Simulation summary

- bare W(110), tetrakis(dimethylamido)hafnium adsorbed on a full inhibitor layer of butanal (bound by butanal → C4H7O* + ½ H2; 4.0 per nm²), less one molecule per cell,, 1.48 nm² cell: r²SCAN+rVV10 shortest distance from the molecule's H to the surface's W 2.32 Å, height of the precursor Hf atom above the topmost heavy atom of the undisturbed layer 1.0 Å, Bader net charge of the adsorbate 0.08 e